antipolar orthorhombic (Pbca) ZrO2 doped with 18.8 cat.% Pr, charge-compensated by oxygen vacancies on 4.69% of the O sites, σ = 0, single SQS configuration, Zr26Pr6O61 by r2SCAN+rVV10 → mean Bader charge of Pr 2.22 e, mean Bader charge of Zr 2.67 e, mean Bader charge of O -1.36 e